With r²SCAN+rVV10, we obtain for a surface N atom (bonded to 3 Ga, and to Hf of the adsorbate; level with the adsorbate-free surface's top heavy atom) beside the adsorbed product of the step Hf(NMe2)4 → Hf(NMe2)3* + NMe2* on bare GaN (10-10) substrate (coverage 1.01 per nm²) (remark: the product may have lower forms) a shortest bond length N-Ga of 1.93 Å, a longest bond length N-Ga of 1.95 Å and a bond length N-Hf (to the adsorbate) of 2.13 Å.